Computed values

## Ga<sub>2</sub>N<sub>3</sub>P<sub>3</sub>Sb<sub>4</sub> (space group P3m1)
PBEsol results
density of states within about 0.4 eV of the Fermi energy: 0.360 states/eV per atom

## CrTaN2 (space group Cm)
PBEsol results
density of states within about 0.4 eV of the Fermi energy: 0.300 states/eV per atom
largest atomic spin magnetic moment: 2.254 μ_B